At the rev-vdW-DF2 level, h-BN in P63/mmc shows a softest optical mode frequency at q = 0 (negative if unstable) of 36.04 cm-1.
According to PBEsol, InGaCdO₄ in R3m, No. 160 has a softest optical mode frequency at q = 0 (negative if unstable) of 64.53 cm-1.
According to PET-OMAD-S (machine-learned potential), ordered GaTe₀.₅S₀.₅ in R3̄m, No. 166 has a softest optical mode frequency at q = 0 (negative if unstable) of 79.03 cm-1.
At the PBEsol level, InAlAsSb in Pmm2 shows a softest optical mode frequency at q = 0 (negative if unstable) of 53.73 cm-1.
According to vdW-DF2, PdCd3 in Pm-3m (-3% uniaxial strain along [001]) has a softest optical mode frequency at q = 0 (negative if unstable) of 57.52 cm-1.
At the SevenNet-l3i5 (machine-learned potential) level, CoPtGe2Si2 in R-3m shows a softest optical mode frequency at q = 0 (negative if unstable) of 63.09 cm-1.
At the PET-OMat-S (machine-learned potential) level, NiInSn in F4̄3m, No. 216 shows a softest optical mode frequency at q = 0 (negative if unstable) of 133.4 cm-1.
According to PBEsol, Cr₃TaCN₃ in P3m1, No. 156 (uniaxially strained by +0.8% along [0001]) has a softest optical mode frequency at q = 0 (negative if unstable) of 146.4 cm-1.
At the MACE-MPA-0 (machine-learned potential) level, AuBO2 in R-3m shows a softest optical mode frequency at q = 0 (negative if unstable) of -553.9 cm-1.
According to SevenNet-l3i5 (machine-learned potential), MgZn₃HfO₆ in R3m, No. 160 has a softest optical mode frequency at q = 0 (negative if unstable) of 56.42 cm-1.
At the PBE level, CsCl-type CsAu in Pm3̄m, No. 221 (uniaxially strained by +2% along [110]) shows a softest optical mode frequency at q = 0 (negative if unstable) of 42.48 cm-1 and a ⟨ε∞⟩ of 4.914.
At the PET-OMat-S (machine-learned potential) level, CoV₂RuO₆ in R3, No. 146 shows a softest optical mode frequency at q = 0 (negative if unstable) of 127.8 cm-1.
According to PBE, Cu₂InGaO₄ in P3̄m1, No. 164 ((0001) in-plane biaxial strain of -1.2%) has a softest optical mode frequency at q = 0 (negative if unstable) of 45.49 cm-1.
According to PBE+D3(BJ), ordered AlSe₀.₇₅S₀.₂₅ in P3m1, No. 156 (uniaxially strained by +0.5% along [112̄0]) has a softest optical mode frequency at q = 0 (negative if unstable) of 21.58 cm-1 and a ⟨ε∞⟩ of 6.539.
At the PET-OMat-S+D3(BJ) (machine-learned potential) level, cubic SrTiO3 in Pm-3m (on the lattice of BaTiO3) shows a softest optical mode frequency at q = 0 (negative if unstable) of -222.9 cm-1.
At the r2SCAN+rVV10 level, rock-salt NaBr (uniaxially strained by +3% along [001]) (remark: doubtful) shows a softest optical mode frequency at q = 0 (negative if unstable) of 138.6 cm-1.
At the PBE level, ordered Sn₀.₅Ge₀.₅O₂ in Cmmm, No. 65 (uniaxially strained by -0.75% along [010]) shows a softest optical mode frequency at q = 0 (negative if unstable) of 119.7 cm-1.
According to PBEsol, B2 RuAl (uniaxially strained by +2% along [111]) has a softest optical mode frequency at q = 0 (negative if unstable) of 293.8 cm-1.
According to CHGNet 0.3.0 (machine-learned potential), a sheet of Hf2ZrS2Se4 (+1.5% uniaxial strain in its plane, at right angles to a shortest lattice vector) has a softest optical mode frequency at q = 0 (negative if unstable) of 46.11 cm-1.
At the MACE-MPA-0 (machine-learned potential) level, AuPd2NiSi4 in Pm shows a softest optical mode frequency at q = 0 (negative if unstable) of 48.79 cm-1.
At the PET-OMat-S (machine-learned potential) level, TaNbC2 in P-6m2 shows a softest optical mode frequency at q = 0 (negative if unstable) of 183.9 cm-1.
At the PBE+D3(BJ) level, InGa₃Se₃S in P3m1, No. 156 (+1.5% strain along the [0001] axis, no transverse cell relaxation) shows a softest optical mode frequency at q = 0 (negative if unstable) of 16.43 cm-1.
According to LDA, MgBe₂N₂ in P3̄m1, No. 164 has a softest optical mode frequency at q = 0 (negative if unstable) of 334.2 cm-1, a ⟨ε∞⟩ of 4.595, a direction-averaged n(0) of 2.144 and a double refraction (ne − no) of 0.074.
According to PET-OMat-S (machine-learned potential), Pb3Si in P63mc has a softest optical mode frequency at q = 0 (negative if unstable) of 11.35 cm-1.